Formula  Symmetry  Theory  Spectral extent of optical hyperbolicity [eV]  Mean ε2 over 800–2500 nm (interband only, no Drude term)
Sc3Ni7Ga2  R-3m  r²SCAN  0.00  50
KCePdSe3  P21/m  r2SCAN+rVV10  0.12  5.7
ZnGa15  P-6m2  r²SCAN  0.00  68
Mg5Zn4  P63/mcm  r²SCAN  0.00  78
Ag5Zn2Ga2  P-1  r²SCAN  0.00  55
VRuRh4  Cmmm  r²SCAN  0.00  97
ScMgNi2  P4/mmm  r²SCAN  0.00  21
Pd2Pt5Sn  Pbam  r²SCAN  0.00  69
CrRh4  I4/m  r²SCAN  0.00  67
Zr2Fe3Ni  P63/mmc  r²SCAN  0.00  58
Rh2IrZn8  Immm  r²SCAN  0.00  31
Nb5W4Mn  P4/mmm  r²SCAN  0.00  48
Sc5PtCu2  I4/mcm  r²SCAN  0.00  39
Sc8Ge3PTe4  R-3m  r²SCAN  0.00  8.6
Y3Ga7Al2  Cmmm  r²SCAN  0.00  47
CaIn5  Immm  r²SCAN  0.00  78
Sc2Pd2Zn3  C2/m  r²SCAN  0.00  41
Sc5AgGa4  P4/mmm  r²SCAN  0.00  35
Ba3Fe2O7  I4/mmm  r2SCAN+U  0.20  7.1
TiV2Rh9  P4/mmm  r²SCAN  0.00  61
Lu5Ga3  P63/mcm  r²SCAN  0.00  33
La3Pd8Ga3  C2/m  r²SCAN  0.00  44
Ca3Ga9Ge2  Immm  r²SCAN  0.00  58
Ba2Zn2I  R-3m  r2SCAN+rVV10  0.00  19